α-quartz SiO2, C_Si–Na_i pair, charge 0, spin 1/2, about C1 symmetry, nucleus: Na with 6 O at 2.10 to 2.77 Å, part of the defect, 2.91 Å from the atom with the most spin
functional: HSE06
quadrupole coupling eQVzz/h of ²³Na: -6.61 MHz
field-gradient asymmetry η: 0.51
net spin on the atom (in its Voronoi cell): 0.005 electrons
net s spin on the atom (in its PAW sphere): 0.001 electrons

B1 MgO, Na_Mg–Ti_Mg pair, charge 0, spin 1/2, about Cs symmetry, nucleus: Na with 6 O at 2.19 to 2.24 Å, part of the defect, 2.97 Å from the atom with the most spin
functional: r²SCAN on HSE06 geometries
quadrupole coupling eQVzz/h of ²³Na: -0.49 MHz
net spin on the atom (in its Voronoi cell): 0.001 electrons

tetragonal SrTiO3 (space group I4/mcm), Na on Sr's site next to Na on Sr's site, charge -1, spin 1/2, about C1 symmetry, nucleus: Na with 8 O at 2.54 to 2.85 Å, part of the defect, 2.83 Å from the atom with the most spin
functional: HSE06
remark: this charge is never the stable one; some of the distortion may be the host's own
quadrupole coupling eQVzz/h of ²³Na: 0.83 MHz
field-gradient asymmetry η: 0.06
net spin on the atom (in its Voronoi cell): 0.000 electrons

zinc blende GaAs (space group #216), Na_Ga center, charge -1, spin 1/2, about C3v symmetry, nucleus: Na with 4 As at 2.65 to 2.68 Å, part of the defect, 2.68 Å from the atom with the most spin
functional: HSE06
quadrupole coupling eQVzz/h of ²³Na: 1.38 MHz
field-gradient asymmetry η: 0.00
net spin on the atom (in its Voronoi cell): 0.070 electrons
net s spin on the atom (in its PAW sphere): 0.002 electrons
net p spin on the atom (in its PAW sphere): 0.010 electrons